Simulation summary

Compound, Space group, Case, Method, Remark, Result, experiment
Co2BeGa, Fm-3m, -, PBEsol, doubtful, N(E) within ~0.2 eV of E_F 0.491 states/eV per atom, -
ordered W0.25Mo0.75S2, "Pmm2, orthorhombic", -, PBE+D3(BJ), -, bulk modulus B 62 GPa, -
In4TeSeS2, "P3m1, trigonal", -, HSE06@PBE, -, calculated direct band gap 0.815 eV, -
BiSbS3, -, sheet, PET-MAD-S 1.6 (machine-learned potential), -, formation energy from the elements -0.32 eV per atom, -
4H-SnS2, -, -, PBE+D3(BJ), -, cell parameter a 3.670 Å; lattice parameter c 11.64 Å; D_calc 4.471 g/cc; mean nearest-neighbour distance 2.584 Å; minimum nearest-neighbour distance for Sn 2.584 Å, "a = 3.65, c = 11.8 Å (berndtite-4H); SnS2 (hexagonal, P-3m1): density = 4.5 g/cm³"
PtMg2, Fm-3m, -, PBEsol, -, atomic volume 20.0 Å3/atom, -
BaSrNbZrO6, Pmmm, -, r2SCAN, -, formation energy from the elements -3.31 eV per atom, -
ZrS2, -, nanosheet, HSEsol, -, calculated VBM–CBM gap 1.95 eV, -
ordered In0.2Ga0.8P, "R3m, rhombohedral", -, PET-OMat-S (machine-learned potential), -, elastic stiffness c44 38.92 GPa, -
WSSe, "P-3m1, trigonal", under biaxial strain of +1.2% in the (0001) plane, GFN1-xTB (tight binding), -, energy relative to the unstrained structure 3.425 meV/atom; half-trace of the in-plane stress tensor (compression negative) 2.508 GPa, -
AlGaO3, "Pm-3m, cubic", -, AM05, -, atomic volume 9.6 Å3/atom, -
GaS, -, "sheet, -1.2% biaxial strain in its plane", r2SCAN+D4, -, calculated VBM–CBM gap 3.08 eV, -